Simulation summary

Crystal  Space group  Method  Bulk modulus K [GPa]
ZrCuAg  P4/nmm  PBEsol  123
Cu2ZnI4  I-42m  PET-MAD-S 1.6 (machine-learned potential)  24
Ni2AgGa2  P-3m1  PET-OMat-S (machine-learned potential)  117
aluminum niobate  I41md  PBEsol  220